DFT results

Q: What does PET-OMat-S (machine-learned potential) give for a neutral Te-on-W antisite in WMoSe2Te2 in P-6m2 (24-atom cell, from the pure elements) (remark: doubtful: it includes the strain energy of another functional's geometry)?
A: The formation energy E<sub>f</sub> is 4.19 eV.

Task: estimate the DFT-r2SCAN result for dhcp Co (10-10) (thickness t = 4.3 Å).
Answer: net magnetic moment μ 1.83 μB/atom

Q: What does DFT-r2SCAN give for YSc<sub>2</sub>InAlN<sub>5</sub> in Imm2, #44?
A: The atomic volume is 11.8 Å³/atom.

Q: What does PBE0@PBE give for a two-dimensional structure of BiSbTe<sub>3</sub> in P2<sub>1</sub>/m, #11 (1-layer)?
A: The electron affinity (EA) is 3.79 eV.